Computed values

## single Au adatom at a square-microfacet (A-type) step on the Ag(111) surface
transition-state theory on PBEsol with r²SCAN+rVV10's prefactor results
remark: the same calculation in r2SCAN+rVV10 missed its lab check on barriers
rate constant k(25 °C) per path for hops along the step's lower edge: 560000 s⁻¹
rate constant k(100 °C) per path for hops along the step's lower edge: 1.2e+07 s⁻¹
rate constant k(250 °C) per path for hops along the step's lower edge: 3.8e+08 s⁻¹
rate constant k(400 °C) per path for hops along the step's lower edge: 2.6e+09 s⁻¹

## lone Au adatom on stepped Rh(111) at the B step (triangular microfacet)
transition-state theory on PBEsol results
remark: the same calculation in r2SCAN+rVV10 missed its lab check on barriers
rate constant k(25 °C) per path for hops along the step's lower edge: 170 s⁻¹
rate constant k(100 °C) per path for hops along the step's lower edge: 17000 s⁻¹
rate constant k(250 °C) per path for hops along the step's lower edge: 3.3e+06 s⁻¹
rate constant k(400 °C) per path for hops along the step's lower edge: 6.1e+07 s⁻¹

## lone Sn adatom on stepped Zn(0001) at the B step (triangular microfacet)
transition-state theory on RPBE with r²SCAN+rVV10's prefactor results
remark: the same calculation in r2SCAN+rVV10 missed its lab check on barriers
rate constant k(25 °C) per path for hops along the step's lower edge: 2e+09 s⁻¹
rate constant k(100 °C) per path for hops along the step's lower edge: 7.3e+09 s⁻¹
rate constant k(250 °C) per path for hops along the step's lower edge: 3.3e+10 s⁻¹

## lone Mg adatom on stepped Ti(0001) at the B step (triangular microfacet)
transition-state theory on RPBE with PBEsol's prefactor results
remark: the same calculation in r2SCAN+rVV10 missed its lab check on barriers
rate constant k(25 °C) per path for hops along the step's lower edge: 6e+10 s⁻¹
rate constant k(100 °C) per path for hops along the step's lower edge: 1.3e+11 s⁻¹